Simulation summary

formula & symmetry & method & remark & result \\
\hline
cubic ZrAl3 & - & LAK & doubtful & density of states within about 0.4 eV of the Fermi level 0.419 states/eV per atom \\
Zr2VB6 & R-3m & DFT-r2SCAN & - & density of states within about 0.4 eV of the Fermi level 0.252 states/eV per atom \\
CaCd & R-3m & DFT-r2SCAN & - & density of states within about 0.4 eV of the Fermi level 0.579 states/eV per atom \\
KBa & No. 221 & DFT-PBEsol & - & density of states within about 0.4 eV of the Fermi level 1.470 states/eV per atom; shear modulus (Hill average) 2.38 GPa; Young's modulus (Hill average) 6.39 GPa; highest zone-centre vibration of the computed cell 89.91 cm⁻¹; energy of mixing from K and Ba in the Im-3m structure 164.3 meV/atom; Poisson's ratio (Hill average) 0.341 \\